* trigonal Al3Ni2 (space group P-3m1), Sb in solid solution, rich limits set by the pure elements or spontaneous vacancies, ignoring other compounds: RPBE on r2SCAN geometries (remark: the same calculation in r2SCAN missed its lab check; this route is in doubt) activation energy for Al-vacancy-mediated diffusion at equilibrium under Ni-rich conditions, referenced to the most stable site 2.35 eV, equilibrium activation energy for diffusion by the Al vacancy mechanism, relative to its most stable site (Al-rich limit) 3.34 eV
* cubic AlOs (space group Pm-3m), Ta in solid solution, rich limits set by the pure elements or spontaneous vacancies, ignoring other compounds: optB86b-vdW on r2SCAN geometries (remark: the same calculation in r2SCAN missed its lab check) activation energy for Al-vacancy-mediated diffusion at equilibrium under Os-rich conditions, referenced to the most stable site 6.99 eV, equilibrium activation energy for diffusion by the Al vacancy mechanism, relative to its most stable site (Al-rich limit) 7.72 eV
* tetragonal Al3Ru2 (space group I4/mmm), K in solid solution, rich limits set by the pure elements or spontaneous vacancies, ignoring other compounds: RPBE on r2SCAN geometries (remark: the same calculation in r2SCAN missed its lab check; this route is in doubt) activation energy for Al-vacancy-mediated diffusion at equilibrium under Ru-rich conditions, referenced to the most stable site 2.65 eV, equilibrium activation energy for diffusion by the Al vacancy mechanism, relative to its most stable site (Al-rich limit) 5.49 eV
* cubic platinum dialuminide (PtAl2) (space group Fm-3m), Zr in solid solution, rich limits set by the pure elements or spontaneous vacancies, ignoring other compounds: r²SCAN (remark: this method missed its lab check) activation energy for Al-vacancy-mediated diffusion at equilibrium under Pt-rich conditions, referenced to the most stable site 1.83 eV, equilibrium activation energy for diffusion by the Al vacancy mechanism, relative to its most stable site (Al-rich limit) 3.28 eV